GGA-PBEsol predicts that a (110)-cut slab of Zr8Sn (approximately 14 Å thick, {100} in cubic notation, with hafnium replacing the outermost zirconium) has a work function Φ of 4.17 eV.
LDA predicts that the Ti3SiO (110) surface in Cmcm (d_slab = 6.0 Å) has a work function Φ of 3.24 eV.
GGA-PBEsol predicts that the MgAg3ZnGa (100) surface in P21/m (d_slab = 7.4 Å) has a work function Φ of 4.16 eV.
HSE06 gives the La3PdSn3Ge2 (10-10) surface in P-62m (d_slab = 6.6 Å) a work function Φ of 2.46 eV.
rev-vdW-DF2 gives the Mg2HfPt3 (10-10) surface in P-3m1 (d_slab = 7.9 Å) a work function Φ of 4.07 eV.
HSE06 gives the BaAu2Ga2 (100) surface in I4/mmm (d_slab = 6.8 Å) a work function Φ of 3.24 eV.
HSE03+SOC predicts that the (101) surface of LaY4Al5 in P4/mmm (10.6 Å film) has a work function Φ of 3.37 eV.
WC predicts that the BaSr (10-10) surface in P-3m1 (d_slab = 3.7 Å) has a work function Φ of 2.39 eV.
r²SCAN predicts that the Sc3Ir2Ni (101) surface in P4/mmm (d_slab = 12.0 Å) has a work function Φ of 3.25 eV.
HSE06 gives the (110) surface of YScZnIn in F-43m (5.0 Å film) a work function Φ of 3.51 eV.
HSE06 gives the Ni4Cu3Zn (100) surface in I4/mmm (d_slab = 5.9 Å) (remark: doubtful: the cells may be in different spin or electronic states, so their differences needn't come from the stated change) a work function Φ of 4.88 eV.
rVV10 gives a sheet of PuI3 in Cmcm (1 layer) (remark: doubtful) a work function Φ of 5.48 eV.
WC gives the (100) surface of BaAu2GaAl in I-4m2 (8.9 Å film) a work function Φ of 3.45 eV.
LDA predicts that the HfZrNb2Si2 (100) surface in I4mm (d_slab = 7.6 Å) has a work function Φ of 4.21 eV.
r²SCAN gives the NbV6Mo2 (100) surface in C2/m (d_slab = 9.1 Å) a work function Φ of 3.98 eV.
r²SCAN predicts that the LaFeSi2 (100) surface in Cmcm (d_slab = 6.2 Å) has a work function Φ of 3.77 eV.
HSE06 predicts that the Sc5ZrRh4 (110) surface in P4/mmm (d_slab = 6.8 Å) has a work function Φ of 3.83 eV.
GGA-PBEsol predicts that a (110)-cut slab of ZrPd2In (thickness of about 7 Å, with substitution of the outermost In by Pb) has a work function Φ of 4.13 eV.
r²SCAN predicts that the (100) surface of Ba2RhPdGa in P4/nmm (8.9 Å film) has a work function Φ of 2.61 eV.
r2SCAN+SOC gives the (010) surface of Y2NiGe6 in Amm2 (5.9 Å film) a work function Φ of 4.27 eV.
r²SCAN gives the CuGePSe (11-20) surface in R3m (d_slab = 5.8 Å) a work function Φ of 5.42 eV.
HSE06 gives the MoCo5 (10-10) surface in P-62m (d_slab = 7.5 Å) a work function Φ of 4.62 eV.
GGA-PBEsol gives the Ir2PdGa3 (110) surface in P4/mmm (d_slab = 6.2 Å) a work function Φ of 4.88 eV.
BLYP predicts that the (110) surface of MgSc2Ir in Fm-3m (7.0 Å film) has a work function Φ of 3.02 eV.
r2SCAN+SOC gives the (110) surface of NbWMo2 in F-43m (6.7 Å film) a work function Φ of 4.69 eV.
GGA-PBEsol gives the SrPdAuAs2 (100) surface in P4/nmm (d_slab = 6.7 Å) a work function Φ of 4.23 eV.
GGA-PBEsol predicts that the Heusler UNi2In (110) surface (d_slab = 4.5 Å) has a work function Φ of 3.22 eV.
HSE06 gives the PtCu2 (001) surface in I41/amd (d_slab = 22.3 Å) a work function Φ of 5.28 eV.
r2SCAN+rVV10 gives the PtAgO2 (110) surface in C2/m (d_slab = 8.8 Å) a work function Φ of 5.72 eV.
HISS gives the (110) surface of MnRh2Ga in Fm-3m (6.3 Å film) a work function Φ of 4.61 eV.
HSE06 gives the (0001) surface of MoRu2 in P63/mmc (13.0 Å film) a work function Φ of 4.49 eV.
rev-vdW-DF2 gives the VWRu (100) surface in P4/nmm (d_slab = 6.1 Å) a work function Φ of 4.39 eV.